| crystal | system | functional | effective coordination number around Ge | average bond length of Ge [angstrom] | effective coordination number around Zr | average bond length of Zr [angstrom] | effective coordination number around O | average bond length of O [angstrom] |
|---|---|---|---|---|---|---|---|---|
| Ge-doped antipolar orthorhombic Pbca ZrO$_2$ with 6.25% of the cation sites occupied by Ge | +1% biaxial strain relative to the polar phase's (111) plane, lowest-energy orientation for this phase, one Zr$_{30}$Ge$_2$O$_{64}$ SQS cell | r2SCAN+rVV10 | 5.3 | 1.918 | 6.8 | 2.156 | 3.3 | 2.134 |